Simulation summary

| crystal | symmetry | case | method | result | experimental value |
|---|---|---|---|---|---|
| GdAl3 | Pm-3m | (211) surface | DFT-r2SCAN | E_vac − EF 3.68 eV | - |
| Bi3W2SbO12 | P1, #1 | - | r2SCAN+rVV10 | conduction-band density of states effective mass 3.52 m_e; density of states effective mass of holes mdh 4.22 m_e; smallest vertical gap to the next band up among states near the conduction band edge 0.91 eV; smallest principal value of the conduction-band effective mass tensor 0.66 m_e; electron effective mass in the heaviest direction 42.7 m_e; magnitude of the exchange splitting of the conduction band edge 0.00 eV | - |
| CaY2Ge4O12 | Cmme, #67 | - | DFT-HSE06 | formation energy from the elements -2.48 eV/atom | - |
| HfTiPd6 | P63/mmc, #194 | B_{i} | DFT-r2SCAN | binding energy of an extra boron atom to the host lattice -1.34 eV; V(host + one B atom) − V(host) 11.3 Å3; net spin moment change of the simulation cell after inserting one boron atom 0.00 μB | - |
| Ti2InN | P63/mmc | (0001) surface, slab: large | RPBE | RPBE adsorption energy of OH -2.321 eV | - |
| GaSe2 | C2/m, #12 | - | r2SCAN+rVV10 | V/N 22.7 Å^3/atom | - |
| 3C-SiC | - | Cr_{Si} | the study of a defect (r2SCAN, along one configuration coordinate) | FWHM of the defect emission band at 300 K 0.43 eV; defect Huang-Rhys factor S 3.7 | - |
| β-SnSe | - | - | DFT-HSE06 | theoretical minimum vertical gap between the valence and conduction bands 0.72 eV | SnSe (orthorhombic, Pnma): smallest direct gap = 1.2 eV (300 K) |
| cubic Laves phase YIr2 | - | - | DFT-r2SCAN | Wulff shape elongation 1; Wulff shape flatness 1; mean surface energy of the equilibrium morphology 2.124 J/m^2; formation energy of a 5 nm nanoparticle -0.585 eV/atom; sphericity of the equilibrium crystal shape 0.99 | - |
| TiTa2N | P4/nmm, #129 | neutral V_{N}, N-rich | DFT-r2SCAN | defect formation energy 3.55 eV | - |
| Sr3Rh8B6 | Fmmm, #69 | - | DFT-r2SCAN | ρ 8.05 g/cm^3; energy above the convex hull of competing phases -2 meV per atom; cohesive energy (E_coh) 5.69 eV/atom; D(EF) 0.27 per eV per atom | - |
| La2ZrSe5 | Pnma, #62 | - | DD-RSH-CAM with spin-orbit coupling | theoretical DD-RSH-CAM minimum direct gap minus fundamental gap 0.00 eV | - |